Simulation summary

* Ru_i in amorphous MgSiO₃, charge +1, Fermi level at mid-gap, mean over cells' lowest sites: r2SCAN+rVV10 on r2SCAN geometries (remark: not checked against measurements; a learned potential made the glass; the glass settled further in some cells) solution energy (against bulk Ru) 3.49 eV, solution energy (against a free Ru atom) -3.18 eV